| Compound | Space group | System | Theory | Formation energy [eV] |
|---|---|---|---|---|
| CaZrO3 | #161 | neutral missing Zr atom, Zr-rich conditions | r2SCAN | 15.67 |
| Cu2ZnGeTe2S2 | #5 | neutral missing S atom, S-rich conditions | r2SCAN+rVV10 | 2.55 |
| InZr4N3 | #194 | neutral missing N atom, N-rich conditions | r2SCAN | 3.81 |
| ZrPt2In7 | #139 | neutral missing In atom, In-rich conditions | r2SCAN | 0.32 |
| zinc-blende CdS | - | neutral missing Cd atom, Cd-rich conditions | r2SCANh | 4.49 |
| HfGeO4 | I41/a | neutral O vacancy, O-rich | r2SCAN | 4.49 |
| CdZn4S5 | #160 | neutral missing Zn atom, Zn-rich conditions | r2SCAN | 4.21 |
| Ag2HgO2 | #96 | neutral missing O atom, O-rich conditions | r2SCAN | 1.11 |
| CePd2Zn9 | #141 | neutral missing Zn atom, Zn-rich conditions | r2SCAN | 1.25 |
| Cd4TeSeS2 | #82 | neutral missing Cd atom, Cd-rich conditions | r2SCAN+rVV10 | 3.30 |
| Ta2AlC | #194 | neutral missing Al atom, Al-rich conditions | LDA | 3.07 |
| La2ScGaO6 | #14 | neutral missing O atom, O-rich conditions | r2SCAN | 6.09 |
| Ni5Pt4 | #139 | neutral missing Ni atom, Ni-rich conditions | r2SCAN | 1.23 |
| Pt2MnAl | #139 | neutral missing Mn atom, Mn-rich conditions | r2SCAN | 1.25 |
| Cd4ZnS5 | #160 | neutral missing Zn atom, Zn-rich conditions | r2SCAN | 3.98 |
| Sr3P3N7 | #13 | neutral missing N atom, N-rich conditions | r2SCAN | 3.75 |
| Sc5Rh2Ga4 | #55 | neutral missing Sc atom, Sc-rich conditions | r2SCAN | 2.12 |
| Hf3O3N2 | #63 | neutral missing N atom, N-rich conditions | r2SCAN | 5.11 |
| Heusler Pd2MnAl | #225 | neutral missing Mn atom, Mn-rich conditions | r2SCAN | 1.34 |
| SrSmAlO4 | #107 | neutral missing O atom, O-rich conditions | r2SCAN | 6.60 |
| PdV2O6 | #15 | neutral missing O atom, O-rich conditions | r2SCANh | 3.50 |
| Ga2AlN3 | #44 | neutral missing Al atom, Al-rich conditions | r2SCAN+rVV10 | 9.53 |
| Ag2GeSeS2 | #36 | neutral missing Ag atom, Ag-rich conditions | r2SCAN | 0.83 |
| Sr2Ir2O7 | #227 | neutral missing O atom, O-rich conditions | r2SCAN | 0.19 |
| Fe2Co3Si | #164 | neutral missing Co atom, Co-rich conditions | r2SCAN | 1.24 |
| BaAgInSn2 | #107 | neutral missing Sn atom, Sn-rich conditions | r2SCAN+rVV10 | 1.08 |
| wurtzstannite Cu2HgGeS4 | - | neutral missing S atom, S-rich conditions | HSE06 | 1.72 |
| Zr3SnO8 | #3 | neutral missing Zr atom, Zr-rich conditions | r2SCAN | 16.29 |
| BaCu2Se2 | Pnma | neutral Se vacancy, Se-rich | r2SCAN | 3.09 |
| K3Er4Cu5Te10 | #31 | neutral missing Cu atom, Cu-rich conditions | r2SCAN+rVV10 | -0.43 |
| Sc2AsSe | P63/mmc | neutral Se vacancy, Se-rich | r2SCAN | 4.80 |
| SrTi2Nb2O6 | #123 | neutral missing O atom, O-rich conditions | r2SCAN | 5.53 |